Ag2InAlSe4 (space group I-4, no. 82) by AMSET without the carriers' screening of phonons (r2SCAN's bands fitted to HSE06's, with spin-orbit coupling) → hole mobility at 900 K (AMSET) 3 cm²/Vs, maximum p-type power factor at 900 K from AMSET 9.4 μW/(cm K²), Seebeck coefficient calculated with AMSET at 900 K and a hole concentration of 10¹⁹ cm⁻³ 536 μV/K, p-type zT_max at 900 K for an assumed κ_lat 0.60, hole mobility μh at 900 K along the second-highest-mobility axis (AMSET) 3 cm²/Vs, 1/τ_POP (holes, pure crystal, 900 K) 316.5 per ps
Ba3BiBO3 (space group P6_3/mmc, no. 194), temperature: 900, bands: hse06, carriers: holes, doping: 19 by AMSET without the carriers' screening of phonons (r2SCAN's bands fitted to HSE06's, without spin-orbit coupling) → hole mobility at 900 K (AMSET) 1 cm²/Vs, hole mobility μh at 900 K along the second-highest-mobility axis (AMSET) 0.0 cm²/Vs, relative contribution of polar optical phonons to hole scattering in the pure crystal at 900 K 96 %, 1/τ_POP (holes, pure crystal, 900 K) 891.3 per ps, hole mobility at p = 10¹⁹ cm⁻³ and 900 K (AMSET) 1 cm²/Vs, AMSET electrical conductivity at 900 K for a hole concentration of 10¹⁹ cm⁻³ 2 S/cm
Sc4C3 (space group I-43d, no. 220) by AMSET without the carriers' screening of phonons (r2SCAN's bands fitted to HSE06's, with spin-orbit coupling) → hole mobility at 900 K (AMSET) 81 cm²/Vs, maximum p-type power factor at 900 K from AMSET 32.0 μW/(cm K²), Seebeck coefficient calculated with AMSET at 900 K and a hole concentration of 10¹⁹ cm⁻³ 342 μV/K, p-type zT_max at 900 K for an assumed κ_lat 1.30, hole mobility μh at 900 K along the second-highest-mobility axis (AMSET) 81 cm²/Vs, 1/τ_POP (holes, pure crystal, 900 K) 84.2 per ps
sodium phosphanide (space group C2/c, no. 15) by AMSET without the carriers' screening of phonons (r2SCAN's bands fitted to HSE06's, with spin-orbit coupling) → hole mobility at 900 K (AMSET) 2 cm²/Vs, maximum p-type power factor at 900 K from AMSET 5.1 μW/(cm K²), Seebeck coefficient calculated with AMSET at 900 K and a hole concentration of 10¹⁹ cm⁻³ 532 μV/K, p-type zT_max at 900 K for an assumed κ_lat 0.36, hole mobility μh at 900 K along the second-highest-mobility axis (AMSET) 1 cm²/Vs, 1/τ_POP (holes, pure crystal, 900 K) 1042.2 per ps